First-principles data

Formula; Space group; Functional; Result
Rb3TeF; Pm-3m; r2SCAN with independent particles and HSE06's gap, at long wavelengths; "independent-particle birefringence Δn in the long-wavelength limit 0.000; long-wavelength refractive index (IPA) 1.90"
Cs2CdO2; I4/mmm; r²SCAN; net magnetic moment μ 0.00 μ_B/atom